Within anisotropic Eliashberg theory in r²SCAN, TaGe2 in P6222 is found to have a superconducting transition temperature from anisotropic Eliashberg theory with the r2SCAN functional of 3.0 K. As measured, TaGe2 (P6222) has a superconducting temperature of 1.93 K (C40, bulk specimen).
ZrSi2-type hafnium digermanide was studied in anisotropic Eliashberg theory in r²SCAN, where its superconducting transition temperature from anisotropic Eliashberg theory with the r2SCAN functional equals 0.0 K. When it is measured, the superconducting temperature is 2.2 K.
Within anisotropic Eliashberg theory in r²SCAN, CaGa4Sm in F-43m, cubic is found to have a superconducting transition temperature from anisotropic Eliashberg theory with the r2SCAN functional of 1.6 K.
Within anisotropic Eliashberg theory in r²SCAN, CaAgAs2 in Pnma is found to have a superconducting transition temperature from anisotropic Eliashberg theory with the r2SCAN functional of 2.0 K.
Within anisotropic Eliashberg theory in r²SCAN, GaRh3Zr3 in Cmcm, orthorhombic is found to have a superconducting transition temperature from anisotropic Eliashberg theory with the r2SCAN functional of 2.1 K.
Within anisotropic Eliashberg theory in r²SCAN, BaCd in Pm-3m, cubic is found to have a superconducting transition temperature from anisotropic Eliashberg theory with the r2SCAN functional of 0.3 K.
Within anisotropic Eliashberg theory in r²SCAN, Hg5Tm in Cmmm, orthorhombic is found to have a superconducting transition temperature from anisotropic Eliashberg theory with the r2SCAN functional of 2.5 K.
As2ThY in I41/amd, tetragonal was studied in anisotropic Eliashberg theory in r²SCAN, where its superconducting transition temperature from anisotropic Eliashberg theory with the r2SCAN functional equals 0.0 K.